Calculated properties

According to HSE06 hybrid DFT, orthorhombic Sn2Ge5C (space group Cmm2) ((100) biaxial strain, ε = -0.8%) has a theoretical VBM–CBM gap of 0.0 eV.
At the PET-MAD-S 1.6 (machine-learned potential) level, tetragonal Mg4AuCu3 (space group P4/mmm) shows a modulus of rigidity (Hill average) of 30.59 GPa, an aggregate Young's modulus Y (VRH) of 80.90 GPa, an elastic stiffness constant C11 of 141.3 GPa, an elastic stiffness constant C12 of 15.89 GPa, an elastic stiffness constant C13 of 69.61 GPa and an elastic stiffness constant C33 of 89.76 GPa.
According to r2SCAN meta-GGA, orthorhombic Sc2Ni2Si (space group Immm) ((001) biaxial strain, ε = -1.5%) has a lattice parameter a of 3.851 angstrom, a cell length b of 4.896 angstrom, a cell parameter along the c axis of 7.978 angstrom, a ρ_calc of 5.198 g/cm3, an average nearest-neighbour interatomic distance of 2.473 angstrom and a shortest bond length from Ni to its first coordination sphere of 2.304 angstrom.
According to SevenNet-0 (machine-learned potential), monoclinic La4YSi2O12 (space group Cm) (remark: doubtful: the cell and its end members may not have kept one structure) has an enthalpy of mixing ΔH_mix from the C2/m end members Y5Si2O12 and La5Si2O12 of 3.842 meV atom⁻¹.
At the r2SCAN meta-GGA level, monoclinic Cu2ZnCdV2O8 (space group C2/m) shows an average distance d_avg from Cd to the 6 nearest atoms of 2.299 angstrom and an average distance d_avg from Zn to the 6 nearest atoms of 2.107 angstrom.
At the mBEEF level, monoclinic Ca4Mg2Sb3As (space group Cm) shows a conduction-band effective mass of 0.35 m_e.
According to r²SCAN+D3(BJ)-ATM, trigonal Ti3TeO5 (space group P31m) has an ε_s of 32.
At the PET-OMat-S (machine-learned potential) level, hexagonal InBiO2 (space group P63/mmc) shows a wavenumber of the lowest-lying optical phonon at the Brillouin zone centre (negative if imaginary) of 13.88 1/cm.
According to PET-MAD-S 1.6 (machine-learned potential), Re3Si4 (space group I4/mmm) (at 4 GPa) (remark: without LO-TO splitting) has a top zone-centre optical mode of 431 1/cm.
According to HSE06 hybrid DFT, tetragonal PbO2 (space group I41/amd) has a theoretical smallest direct gap of 1.396 eV.
At the HSE12s level, tetragonal Sr2CuCoSi2 (space group P-4m2) shows a net magnetization of 0.3 μ_B/atom.
According to WC, tetragonal HfGa2Al (space group I4/mmm) (lattice fixed to that of TaGa2Al) has a theoretical VBM–CBM gap of 0.0 eV.